amorphous ternary oxide containing gallium and zinc in a mole ratio of 2 to 1, O atom (bonded to 2 Ga and 1 Zn; 2.77 Å from the defect) at interstitial H (charge +1; as a hydroxyl; nearest metals Zn at 2.3 Å, Ga at 2.4 Å, Zn at 2.5 Å, Ga at 2.7 Å and Ga at 3.2 Å) by HSE06 on r²SCAN geometries (remark: such values missed their lab check; a learned potential made the glass; includes a lasting rearrangement of the glass) -> ¹⁷O quadrupolar coupling constant C_Q 5.69 MHz
fluorinated beta-Ga2O3(010), 11.6 F/nm², ligand transfer F* + AlCl2(CH3) → Cl* + AlFCl(CH3), which hands Cl to a top Ga atom (originally bonded to 3 F and 2 O), 1.37 nm² cell by HSE06-D3(BJ)//r²SCAN+rVV10 (remark: r2SCAN+rVV10 missed its lab check on barriers; a higher saddle may lie on the way; a lower path may exist; a more strongly bound state lies off this path; the surface is metastable, as it has a lower form) -> overall energy barrier, desorption included (largest energy rise from any state to any later state) 1.85 eV
bare Rh(111) surface, C atom (bonded to 3 H and N; one of 6 alike) of intact adsorbed Al(NMe2)3, coverage 1.01 per nm² by r²SCAN+rVV10 -> minimum bond distance r_min(C–H) 1.09 Å, largest bond length d(C–H) 1.10 Å, r(C-N) 1.47 Å, vertical distance above the highest heavy atom of the adsorbate-free surface 2.9 Å
6-atom antimony cluster on oxygen-covered W(110) (1/2 monolayer, three-fold hollows, 2×1), unreacted with the surface by r²SCAN+rVV10 (remark: this method missed its lab check; the flat form isn't level) -> energy of the heaped or upright form relative to the flat-lying form 0.75 eV
lone In adatom at a step of Nb(110) whose edge runs along a close-packed row by transition-state theory on r²SCAN+rVV10 with PBEsol's prefactor (remark: this method missed its lab check on barriers; the program warned about an electronic state; the slab's magnetism may be an artefact) -> hop frequency per pathway for crossing the descending step at 25 °C 36 s⁻¹, hop frequency per pathway for crossing the descending step at 100 °C 5100 s⁻¹, hop frequency per pathway for crossing the descending step at 250 °C 1.4e+06 s⁻¹, hop frequency per pathway for crossing the descending step at 400 °C 3.3e+07 s⁻¹
Ge(100)-(2×1) surface made up of H–Ge–Ge–SH dimers with all SH groups on one side of the row, band of the bend of SH bonded to Ge (the lower in wavenumber of 2 such; one mode per cell) at the reacting site before the step S-H* + SiMe3(NMe2) → S-SiMe3* + HNMe2, 1.3 nm² cell by r²SCAN+rVV10 (remark: not checked against measurements) -> IR intensity per cell with the field normal to the surface 0.0 km/mol
α-cristobalite SiO2(101) with 4.9 single silanols per nm², reaction O-Si(SiCl3)Cl2* + H2O → O-SiCl2(OH)* + SiHCl3 (co-reactant's ligand exchange; following O-H* + Si2Cl6 → O-Si(SiCl3)Cl2* + HCl; the grafted Si is bonded to one O of the surface; SiCl3 = trichlorosilyl), 1.63 nm² cell by transition-state theory on rev-vdW-DF2//r²SCAN+rVV10 (remark: r2SCAN+rVV10 missed its lab check on barriers; a higher saddle may lie on the way; other bonds change too) -> base-10 logarithm of the forward reaction rate constant (s⁻¹) from the adsorbed complex at 300 °C -1.7, base-10 logarithm of the forward reaction rate constant (s⁻¹) from the adsorbed complex at 400 °C 0.4
NH2 on Ru(10-15) in the presence of preadsorbed acac (1.8 ligands/nm²), 1.69 nm² cell, acac: acetylacetonate by r²SCAN+rVV10//rev-vdW-DF2 (remark: the same calculation in rev-vdW-DF2 missed its lab check on clean surfaces) -> ΔE_f [NH3(g)/H2(g) reference] -1.53 eV
the aqueous cleavage of the Hf-O bond of Hf(OH)3-OHf(OH)3 (a cluster model of HfO2) by acid hydrolysis with H3O⁺, 6 further explicit waters, etchant at 1 mol/L, hydrolysis by LC-ωPBE-D3(BJ)/SMD//B3LYP-D4 (remark: this method missed its lab check; includes the metal's uptake of water; the metal may hold too few waters; forms with a further bridge, which can be much lower, were left out) -> reactant-complex free energy at 25 °C, referenced to the free reactants -156.1 kJ/mol, free energy change from the separate reactants to the Hf-O bond-breaking transition state at 25 °C -92.2 kJ/mol, ΔG of the product complex vs. separated reactants (25 °C) -124.2 kJ/mol
monoclinic HfO2 (P21/c, No. 14), complex formed by Cu at an interstitial site and Ba incorporated on the Hf sublattice, charge +1, spin 1, about C1 symmetry, nucleus: O with 1 O at 2.04 Å and 4 Hf at 2.14 to 2.75 Å, 4.88 Å from the atom with the most spin by r²SCAN on HSE06 geometries (remark: in a test radical the isotropic part was over 25% off the all-electron value) -> ¹⁷O Fermi contact term -53.1 MHz, ¹⁷O dipolar hyperfine coupling T (A∥ = a_iso + 2T) -41.2 MHz
one H₂O impurity, intact or dissociated to a hydroxyl pair, in a-Ga-Zn-O (Ga:Zn = 5:1), charge 0, as a whole molecule, with O bonded to Ga at 2.14 Å by r2SCAN (remark: a learned potential made the glass) -> highest harmonic vibrational frequency of the defect atoms (host fixed) 3636 cm^-1, net Bader charge of that oxygen atom -1.24 e
Al-site Ag at the [1-10] symmetric tilt Σ3 (111) grain boundary in CsCl-type RhAl, most stable site, one solute atom per 0.61 nm² by r2SCAN -> shortest Ag-Al distance from the solute 2.30 Å, shortest Ag-Rh distance from the solute 2.66 Å, Voronoi volume of the Ag solute 15.0 Å3
zinc-blende GaAs (F-43m), Ga on As's site next to Ga on As's site, charge +1, spin 1/2, about Cs symmetry, nucleus: Ga with 2 As at 2.42 Å and 2 Ga at 2.43 to 2.63 Å, 2.63 Å from the atom with the most spin by PBEsol on HSE06 geometries (remark: the ground state is unsure; the isotropic part lacks core polarization) -> gallium-69 contact hyperfine constant -25.7 MHz, dipolar hyperfine coupling T(⁶⁹Ga) (A∥ = A_iso + 2T) -1.07 MHz
third transition state of the Si-O cleavage reaction in the aqueous etching of SiO2 by H3PO4 (modeled with the Si(OSiH3)(OH)2-OSiH3 cluster), 6 further explicit waters, etchant at 1 mol/L, associative path; at this point: Si-O breaks by B3LYP-D4/C-PCM -> r(Si–O_leaving) 2.331 Å, imaginary frequency magnitude 90 cm^-1
activated complex in the gas-phase protolytic reaction between Ta(CH3O)2(CH3)Cl2 and CH3OH that yields Ta(CH3O)3Cl2 and CH4, singlet path by ωB97X-D3(BJ) -> breaking Ta–C bond length 2.39 Å, Mayer bond order of the scissile tantalum–carbon bond 0.65, breaking H–O bond length 1.20 Å, Mayer bond order of the scissile hydrogen–oxygen bond 0.45, Ta···O separation in the nascent bond 2.12 Å, forming-bond Ta-O Mayer BO 0.55
one O2 molecule on free-standing monolayer 1H-MoS2 with a vacancy of one Mo and three of its S neighbours (cut from the upper face) by HSE06-D3(BJ) on r²SCAN+rVV10 geometries (remark: r2SCAN+rVV10 missed its lab check on the few such cases measured; the defect has reconstructed, with an atom moved to another site; one such state, which may not be the lowest) -> relative energy of the dissociated chemisorbed state (free-gas reference) -3.76 eV